We ran a mean-field microkinetic model on r²SCAN+rVV10//rev-vdW-DF2 (worse than guessing on published processes) on thermal ALD of Rh on Rh(111) from Rh(C2H4)2Cp, then N2H4 (doses: 10 Pa for 2 s then 100 Pa for 10 s, with 5 s purges) (remark: this model missed its lab check; the model has no sink for the precursor's carbon, so any that stays limits growth; no sign that the precursor is stable; the slab's lower magnetic state isn't used) and found that its highest temperature of the ALD window, scanned from 50 to 400 °C is 400 °C.
We ran a mean-field microkinetic model on r²SCAN+rVV10//rev-vdW-DF2 (worse than guessing on published processes) on thermal ALD of Ir on Ir(211) from Ir(MeCp)(cod), then O2 (doses: 10 Pa for 2 s then 100 Pa for 10 s, with 5 s purges, cod: 1,5-cyclooctadiene) (remark: this model missed its lab check; every site acts as a step edge in the model; the precursor already loosens a ligand as it lands; the model has no sink for the precursor's carbon, so any that stays limits growth; no sign that the precursor is stable; the window has gaps) and found that its highest temperature of the ALD window, scanned from 50 to 400 °C is 400 °C.